Calculated properties

Task: estimate the DFT-r2SCAN result for a Re-on-Al substitution in α-alumina [R-3c, no. 167] (total spin moment of 2 μB in the +2 charge state and 3 μB in the +1 charge state) (remark: such barriers missed their lab check, and real ones can be far lower).
Answer: classical capture barrier from the configuration-coordinate curves (hole capture at charge +1) 0.03 eV and Marcus capture barrier (hole capture at charge +1) 0.02 eV

Task: estimate the HISS result for a pair made of a Zn antisite on the Ga site and a vacant Ga site in InGaZnO$_{4}$ (IGZO) [P2/m, no. 10] (cation-ordered structure, total magnetic moment 4 μB for q = +2 and 3 μB for q = +1) (remark: the same atoms are lower as another defect; the carrier changes its orbital on the way; from an extrapolated curve; such barriers missed their lab check, and real ones can be far lower).
Answer: classical capture barrier from the configuration-coordinate curves (electron capture at charge +2) 0.79 eV and classical capture barrier from the configuration-coordinate curves (hole capture at charge +1) 0.06 eV

Task: estimate the HISS result for a Ni-on-Y substitution in cubic yttrium oxide [Ia-3, no. 206] (on Y bonded to 6 O at 2.28 Å on average, magnetization 1 μB per cell at charge +2 and 0 μB per cell at charge +1, not the lowest-energy form at charge +2) (remark: the same atoms are lower as another defect; the carrier changes its orbital on the way; the host also self-traps holes; from an extrapolated curve; such barriers missed their lab check, and real ones can be far lower).
Answer: classical capture barrier from the configuration-coordinate curves (hole capture at charge +1) 0.04 eV

Q: What does DFT-r2SCAN give for a pair made of a Ge-on-Si substitution and a S-on-C substitution in 4H-silicon carbide [P6$_{3}$mc, no. 186] (at h-C and h-Si lattice sites, total magnetization 1 μB for q = +1 and 0 μB for q = 0) (remark: the pair isn't bound at some charges; such barriers missed their lab check, and real ones can be far lower)?
A: The classical capture barrier from the configuration-coordinate curves (electron capture at charge +1) is 0.00 eV, the Marcus capture barrier (electron capture at charge +1) is 0.01 eV, the classical capture barrier from the configuration-coordinate curves (hole capture at charge 0) is 1.49 eV and the Marcus capture barrier (hole capture at charge 0) is 2.42 eV.

Task: estimate the DFT-r2SCAN result for Si on Hf's site next to a vacancy of O in monoclinic HfO2 [P21/c] (on the O site with 3 Hf neighbours at a mean 2.08 Å, net spin 0 μB at charge 0 and 1 μB at charge -1) (remark: one vibration describes it poorly; from an extrapolated curve; such barriers missed their lab check, and real ones can be far lower).
Answer: classical capture barrier from the configuration-coordinate curves (electron capture at charge 0) 0.11 eV and Marcus capture barrier (electron capture at charge 0) 0.02 eV

Task: estimate the DFT-HSE06 result for a Ni-on-La substitution in hexagonal lanthanum oxide (total spin moment of 4 μB in the +1 charge state and 3 μB in the 0 charge state) (remark: the same atoms are lower as another defect; the host also self-traps holes; from an extrapolated curve; such barriers missed their lab check, and real ones can be far lower).
Answer: classical capture barrier from the configuration-coordinate curves (hole capture at charge 0) 0.02 eV and Marcus capture barrier (hole capture at charge 0) 0.03 eV

Q: What does DFT-HSE06 give for a pair made of a Hf-on-Ga substitution and a vacant O site in beta-gallium oxide [C2/m, no. 12] (on the 6-fold O-coordinated Ga site (mean Ga–O 2.00 Å) and the 4-fold Ga-coordinated O site (mean O–Ga 2.01 Å), magnetic moment 1 μB in the +2 charge state and 0 μB in the +1 state, metastable configuration for charges +2 and +1) (remark: one charge is never the lowest (negative U); the pair isn't bound at some charges; the host also self-traps holes; such barriers missed their lab check, and real ones can be far lower)?
A: The classical capture barrier from the configuration-coordinate curves (hole capture at charge +1) is 0.28 eV and the Marcus capture barrier (hole capture at charge +1) is 0.23 eV.

Q: What does DFT-HSE06 give for a pair made of an Al-on-Si substitution and an O-on-N substitution in β-silicon nitride (3-fold Si-coordinated N site, mean distance 1.73 Å, total magnetic moment 0 μB for q = 0 and 1 μB for q = -1) (remark: one charge is never the lowest (negative U); one vibration describes it poorly; from an extrapolated curve; such barriers missed their lab check, and real ones can be far lower)?
A: The classical capture barrier from the configuration-coordinate curves (electron capture at charge 0) is 0.86 eV, the Marcus capture barrier (electron capture at charge 0) is 0.48 eV and the Marcus capture barrier (hole capture at charge -1) is 0.58 eV.

Task: estimate the DD-r2SCAN result for a Sc-on-Ti substitution in anatase titanium dioxide [I4$_{1}$/amd, no. 141] (total spin moment of 1 μB in the 0 charge state and 0 μB in the -1 charge state) (remark: the same atoms are lower as another defect; the host also self-traps holes; from an extrapolated curve; such barriers missed their lab check, and real ones can be far lower).
Answer: classical capture barrier from the configuration-coordinate curves (hole capture at charge -1) 0.02 eV and Marcus capture barrier (hole capture at charge -1) 0.03 eV

Task: estimate the DD-r2SCAN result for a Mg-on-Ti substitution in tetragonal strontium titanate (total magnetic moment 0 μB for q = 0 and 1 μB for q = -1, metastable configuration at q = -1) (remark: one charge is never the lowest (negative U); one vibration describes it poorly; depends on the cell's size; may include a distortion of the host itself; from an extrapolated curve; such barriers missed their lab check, and real ones can be far lower).
Answer: classical capture barrier from the configuration-coordinate curves (electron capture at charge 0) 0.20 eV, Marcus capture barrier (electron capture at charge 0) 0.09 eV and Marcus capture barrier (hole capture at charge -1) 0.59 eV

Q: What does DD-r2SCAN give for an Ag-on-Sn substitution in rutile tin dioxide (total spin moment of 0 μB in the +1 charge state and 1 μB in the 0 charge state) (remark: a lower electronic state was found; from an extrapolated curve; such barriers missed their lab check, and real ones can be far lower)?
A: The classical capture barrier from the configuration-coordinate curves (electron capture at charge +1) is 1.10 eV.

Task: estimate the HISS result for an Ag-on-Si substitution in α-quartz silica (total spin moment of 2 μB in the +1 charge state and 1 μB in the 0 charge state) (remark: the same atoms are lower as another defect; such barriers missed their lab check, and real ones can be far lower).
Answer: classical capture barrier from the configuration-coordinate curves (hole capture at charge 0) 0.00 eV and Marcus capture barrier (hole capture at charge 0) 0.00 eV